DFT results

Cu6ZnGe (P-6m2), +2% uniaxial strain along [0001], other dimensions held
functional: DFT (PBEsol)
average distance from each atom to its closest neighbor: 2.558 Å
distance from germanium to the closest atom in its first coordination shell: 2.574 Å
d$_{max}$ from Ge to its first coordination shell: 2.609 Å

TiCdSb$_{2}$ (P3m1)
functional: MACE-MPA-0 (machine-learned potential)
remark: doubtful: it relaxed to a cell whose proportions differ from the given one's by over 8%
V/N: 29.0 A^3/atom

PtWTe$_{4}$ (P$\bar{3}$m1)
functional: PET-OMat-S (machine-learned potential)
remark: doubtful: it relaxed to a cell whose proportions differ from the given one's by over 8%
bulk modulus B$_{0}$: 20 GPa

In4Al2As3Sb3 (Cm)
functional: PET-OMat-S (machine-learned potential)
θ$_{D}$ from elastic constants: 225.1 K